Calculated properties

Crystal; Case; Method; Remark; Length of the shortest adsorbate-to-surface Br-Ru bond [Å]; Maximum change in Br–Si bond length upon adsorption [Å]
SiBr₄ adsorbed on the clean Ru(0001) surface; molecularly adsorbed at 0.99 per nm²; r2SCAN+rVV10; at best metastable, as a reacted form is lower in r2SCAN+rVV10; 2.62; 0.089